Computed values

Q: What does DFT-r2SCAN give for HgZn3Te4 (space group P-4m2)?
A: The density is 6.24 g/cm3 and the cohesive energy per atom is 2.21 eV per atom.

Q: What does DFT-r2SCAN give for hexagonal Hg2Rb (space group P6/mmm)?
A: The density is 7.51 g/cm3, the E_hull (compound itself excluded from the hull) is 20 meV atom⁻¹, the cohesive energy per atom is 0.83 eV per atom and the D(EF) is 0.59 per eV per atom.
In experiments on Hg2Rb (KHg2 type, Imma), the density is 8.06 g/cm³.

Task: estimate the DFT-r2SCAN result for tetragonal Fe9Ti3Si4 (space group P4/mmm).
Answer: density 7.10 g/cm3, E_hull (compound itself excluded from the hull) 36 meV atom⁻¹, cohesive energy per atom 5.08 eV per atom and D(EF) 0.33 per eV per atom

Q: What does r²SCAN+rVV10 give for tetragonal PaOCl3 (space group P4_2/mnm)?
A: The density is 4.46 g/cm3, the E_hull (compound itself excluded from the hull) is 35 meV atom⁻¹ and the cohesive energy per atom is 5.37 eV per atom.

Q: What does DFT-PBE give for cubic Cr3CaO4 (space group Pm-3n)?
A: The density is 4.76 g/cm3 and the cohesive energy per atom is 5.22 eV per atom.

Task: estimate the DFT-PBE result for tetragonal NbTi2 (space group I4/mmm).
Answer: density 5.97 g/cm3, E_hull (compound itself excluded from the hull) 64 meV atom⁻¹, cohesive energy per atom 5.79 eV per atom and D(EF) 1.97 per eV per atom

Q: What does r²SCAN+U give for orthorhombic CoBrCl (space group I2_12_12_1)?
A: The density is 3.36 g/cm3 and the E_hull (compound itself excluded from the hull) is 36 meV atom⁻¹.

Task: estimate the DFT-r2SCAN result for rhombohedral Au3CaNaP2 (space group R-3m) (spin polarisation off).
Answer: density 7.20 g/cm3 and cohesive energy per atom 3.43 eV per atom

Task: estimate the DFT-HSE06 result for monoclinic MnAg2O2 (space group C2/m).
Answer: density 7.49 g/cm3

Task: estimate the DFT-PBE result for rhombohedral PtPdF6 (space group R-3).
Answer: density 6.09 g/cm3, E_hull (compound itself excluded from the hull) -68 meV atom⁻¹ and cohesive energy per atom 3.31 eV per atom

Task: estimate the r²SCAN+D4 result for cubic GeCF8 (space group F-43m).
Answer: density 2.52 g/cm3 and E_hull (compound itself excluded from the hull) 23 meV atom⁻¹

Q: What does DFT-r2SCAN give for cubic AlPt2Mg (space group Fm-3m)?
A: The density is 12.37 g/cm3, the E_hull (compound itself excluded from the hull) is 54 meV atom⁻¹, the cohesive energy per atom is 5.14 eV per atom and the D(EF) is 0.37 per eV per atom.

Q: What does DFT-r2SCAN give for rhombohedral PbCsF3?
A: The density is 5.97 g/cm3, the E_hull (compound itself excluded from the hull) is -15 meV atom⁻¹ and the cohesive energy per atom is 3.93 eV per atom.
In experiments on PbCsF3 (Pm-3m), the density is 6 g/cm³.

Task: estimate the DFT-r2SCAN result for cubic PdMg7 (space group Im-3m).
Answer: density 2.87 g/cm3, E_hull (compound itself excluded from the hull) 85 meV atom⁻¹, cohesive energy per atom 2.14 eV per atom and D(EF) 0.27 per eV per atom

Q: What does DFT-r2SCAN give for monoclinic CsRuP2O8 (space group C2/m)?
A: The density is 3.78 g/cm3 and the cohesive energy per atom is 5.04 eV per atom.

Task: estimate the DFT-r2SCAN result for rhombohedral Be2LaH7 (space group R-3m).
Answer: density 2.50 g/cm3 and cohesive energy per atom 3.06 eV per atom

Q: What does DFT-r2SCAN give for Zr7Zn2Te2 (space group Imm2)?
A: The density is 7.00 g/cm3, the E_hull (compound itself excluded from the hull) is 46 meV atom⁻¹, the cohesive energy per atom is 4.78 eV per atom and the D(EF) is 0.91 per eV per atom.

Q: What does DFT-r2SCAN give for orthorhombic CuSi4P3 (space group Pmm2)?
A: The density is 3.03 g/cm3, the E_hull (compound itself excluded from the hull) is 18 meV atom⁻¹, the cohesive energy per atom is 4.28 eV per atom and the D(EF) is 0.06 per eV per atom.

Task: estimate the r²SCAN+rVV10 result for rhombohedral CsPF6 (space group R-3m).
Answer: density 3.65 g/cm3, E_hull (compound itself excluded from the hull) 6 meV atom⁻¹ and cohesive energy per atom 4.28 eV per atom

Q: What does r²SCAN+rVV10 give for tetragonal Na3PS4?
A: The density is 2.28 g/cm3, the E_hull (compound itself excluded from the hull) is -51 meV atom⁻¹ and the cohesive energy per atom is 3.47 eV per atom.
As measured, Na3PS4 (cubic, I-43m) has a density of 2.2 g/cm³ (approximate value).

Task: estimate the r²SCAN+rVV10 result for trigonal In2Zn3S6 (space group P3m1) (spin polarisation off).
Answer: density 4.41 g/cm3 and cohesive energy per atom 3.43 eV per atom
Measurements on In2Zn3S6 (hexagonal) find a density of 4.31 g/cm³ (calculated from lattice parameters).

Task: estimate the DFT-r2SCAN result for monoclinic ZrScLiO4 (space group P2_1).
Answer: density 4.12 g/cm3, E_hull (compound itself excluded from the hull) 39 meV atom⁻¹ and cohesive energy per atom 6.66 eV per atom

Q: What does r²SCAN+U give for triclinic Ni13Li6Si6O32 (space group P-1)?
A: The density is 4.84 g/cm3.

Q: What does DFT-r2SCAN give for hexagonal CoNi2Se3 (space group P6_3/mcm)?
A: The density is 7.16 g/cm3, the E_hull (compound itself excluded from the hull) is 49 meV atom⁻¹, the cohesive energy per atom is 3.89 eV per atom and the D(EF) is 0.37 per eV per atom.